anatase TiO2 (I41/amd) with W on 3.12% of the Ti sites (9.1×10²⁰ cm⁻³), periodic array of neutral dopants, at the undoped r2SCAN lattice, no spin-orbit coupling | TASK on r2SCAN geometries (remark: the same calculation in HSE06 missed its lab check) | optical effective mass of the electrons: 1.14 m_e | unscreened plasma energy: 1.49 eV
GaP:Sn (F-43m, [Sn] = 1.5×10²¹ cm⁻³, 6.25% of the Ga sublattice), non-SOC calculation, ordered array of neutral impurities, host at its undoped r2SCAN lattice constants | TASK on r2SCAN geometries (remark: the same calculation in HSE06 missed its lab check; the mass is rough, as the band is strongly mixed; the sampled k-points may miss some valleys) | optical effective mass of the electrons: 0.410 m_e | unscreened plasma energy: 2.28 eV
InAlP₂ (P-4m2) with 6.25% of the P sites occupied by S (1.4×10²¹ cm⁻³), non-SOC calculation, ordered alloy host at its undoped r2SCAN lattice constants, periodic neutral impurity array | TASK on r2SCAN geometries (remark: the same calculation in HSE06 missed its lab check; the sampled k-points may miss some valleys) | optical effective mass of the electrons: 0.462 m_e | unscreened plasma energy: 2.01 eV
Ce-substituted Zn₂SnO₄ (P₄₁₂₂) (3.12% Zn-site substitution, [Ce] = 7.7×10²⁰ cm⁻³), r2SCAN cell dimensions of the dopant-free crystal, periodic neutral dopants on 4-coordinate sites with O ligands, spin-orbit effects excluded | LAK on r2SCAN geometries (remark: the same calculation in HSE06 missed its lab check; the relaxation didn't fully converge) | optical effective mass of the electrons: 0.407 m_e | unscreened plasma energy: 1.62 eV